First-principles data

Compound & Space group & Case & Theory & Remark & Result \\
\hline
Mo2Ru3Ni & P-6m2 & (11-20) surface, 5.4 Å film & r²SCAN & - & calculated Eg 0.00 eV \\
Y2AgSn & P4/mmm & gold replacing silver (Au_Ag), 1 in 8 & PBEsol & - & D(E) averaged from about 0.4 eV below to about 0.4 eV above EF 0.792 states/eV per atom \\
rutile-type RuO2 & - & manganese replacing ruthenium (Mn_Ru), 1 in 8 & r2SCAN+rVV10 & doubtful: the cells may be in different spin or electronic states, so their differences needn't come from the stated change & D(E) averaged from about 0.4 eV below to about 0.4 eV above EF 0.429 states/eV per atom; total spin moment per cell 1.003 Bohr magnetons \\
ordered Cs1.5Rb0.5K0.5Na0.5As & P3m1 & - & PET-OMat-S (machine-learned potential) & - & Voigt–Reuss–Hill shear modulus 4.49 GPa; Hill Young's modulus EH 11.70 GPa; highest Gamma-point phonon wavenumber of the calculated cell 137.5 cm⁻¹; mixing energy relative to Rb4KNaAs2 and Cs4KNaAs2 in the P-6m2 structure 2.928 meV/atom; Poisson's ratio (Voigt–Reuss–Hill average) 0.302; polycrystalline longitudinal elastic wave velocity vl 2.182 km s⁻¹ \\
Sn5Ge4Si3 & P3m1 & lead replacing silicon (Pb_Si) (next to 3 Ge and 1 Sn), 1 in 9 & r²SCAN & - & substitution energy -0.18 eV \\
SrCuAl2 & R-3m & Ca substituting for Sr, 1 in 8 & HISS & - & D(E) averaged from about 0.4 eV below to about 0.4 eV above EF 0.427 states/eV per atom \\
BaPdGa & P63/mmc & - & PBEsol & - & bulk modulus B 52 GPa \\
Sc2HfNiCu2Al3 & Amm2 & - & optB86b-vdW & - & D(E) averaged from about 0.2 eV below to about 0.2 eV above EF 0.529 states/eV per atom \\